Calculated properties

| compound | case | theory | first interlayer spacing relaxation (negative if contracted) [%] |
|---|---|---|---|
| pristine, atomically flat bcc Mo(310) | primitive surface unit cell | r²SCAN | -21.1 |